First-principles data

Fr3Cu2AgSb2 (C2/m) by HSE06 → density 6.202 g cm⁻³, average nearest-neighbor distance 3.084 Å, length of lattice vector a 11.77 Å, b 6.882 Å, c 8.402 Å, lattice parameter β (conventional cell) 115.4 degrees
ordered V2Se0.25S0.75 (I4mm) by r2SCAN+D3(BJ) → density 5.611 g cm⁻³, average nearest-neighbor distance 2.417 Å, length of lattice vector a 4.351 Å, c 18.21 Å, average distance between Se and its 5 nearest neighbours 2.527 Å, average distance between S and its 5 nearest neighbours 2.386 Å
YLu3W4N12 (C2) by HSE06 → density 8.312 g cm⁻³, average nearest-neighbor distance 1.909 Å, length of lattice vector a 11.15 Å, b 9.489 Å, c 6.223 Å, lattice parameter β (conventional cell) 113.0 degrees
Mg2Pt2ZnIn (P-4m2) by r2SCAN → density 8.663 g cm⁻³, average nearest-neighbor distance 2.669 Å, average distance between In and its 4 nearest neighbours 2.720 Å, average distance between Zn and its 4 nearest neighbours 2.643 Å
NaSi5Ge (Cmc21) by PBEsol → density 2.900 g cm⁻³, average nearest-neighbor distance 2.488 Å, length of lattice vector a 4.164 Å, b 10.56 Å, c 12.30 Å, average distance between Si and its 4 nearest neighbours 2.385 Å
Nb4WAl (C2/m) by r2SCAN → density 9.266 g cm⁻³, average nearest-neighbor distance 2.771 Å, length of lattice vector a 10.00 Å, b 3.325 Å, c 6.567 Å, lattice parameter β (conventional cell) 107.1 degrees
HfV4W4 (Imm2) by r2SCAN → density 13.48 g cm⁻³, average nearest-neighbor distance 2.618 Å, length of lattice vector a 3.120 Å, b 9.408 Å, c 9.379 Å, average distance between Hf and its 14 nearest neighbours 2.952 Å
Ca6AlFeO2 (Fm-3m) by r2SCAN → density 2.631 g cm⁻³, average nearest-neighbor distance 2.611 Å, length of lattice vector a 9.645 Å, average distance between Al and its 12 nearest neighbours 3.410 Å, average distance between Fe and its 12 nearest neighbours 3.410 Å
LaCdInGaAl4 (P4mm) by r2SCAN → density 5.161 g cm⁻³, average nearest-neighbor distance 2.752 Å, length of lattice vector a 4.684 Å, c 7.976 Å, average distance between Ga and its 5 nearest neighbours 2.609 Å, average distance between In and its 5 nearest neighbours 2.716 Å
Sr8RuIrO12 (R-3) by r2SCAN → density 6.008 g cm⁻³, average nearest-neighbor distance 2.232 Å, length of lattice vector a 9.753 Å, c 11.94 Å, average distance between Ir and its 6 nearest neighbours 2.116 Å, average distance between Ru and its 6 nearest neighbours 1.999 Å
HfTe3Se (Ama2) by r2SCAN → density 6.963 g cm⁻³, average nearest-neighbor distance 2.804 Å, length of lattice vector a 7.248 Å, b 9.399 Å, c 8.966 Å, average distance between Te and its 3 nearest neighbours 2.931 Å
RuRhCrFeP4 (Pm) by PBEsol → density 7.350 g cm⁻³, average nearest-neighbor distance 2.275 Å, length of lattice vector a 5.361 Å, b 3.065 Å, c 5.991 Å, lattice parameter β (conventional cell) 90.35 degrees
Nb4Rh4AsP3 (Pm) by r2SCAN → density 9.079 g cm⁻³, average nearest-neighbor distance 2.436 Å, length of lattice vector a 6.381 Å, b 3.774 Å, c 7.223 Å, lattice parameter β (conventional cell) 90.02 degrees
Mg3HfZr2Ni3 (Amm2) by r2SCAN → density 6.586 g cm⁻³, average nearest-neighbor distance 2.629 Å, length of lattice vector a 3.508 Å, b 12.27 Å, c 7.145 Å, average distance between Zr and its 11 nearest neighbours 2.950 Å
V2NiRu7Si6 (Fmm2) by PBEsol → density 8.705 g cm⁻³, average nearest-neighbor distance 2.433 Å, length of lattice vector a 8.182 Å, b 8.204 Å, c 11.78 Å, average distance between Ru and its 14 nearest neighbours 2.695 Å
Hf2VPtSe6Te2 (Pm) by r2SCAN+D3(BJ) → density 7.491 g cm⁻³, average nearest-neighbor distance 2.574 Å, length of lattice vector a 6.269 Å, b 3.761 Å, c 12.52 Å, lattice parameter β (conventional cell) 90.60 degrees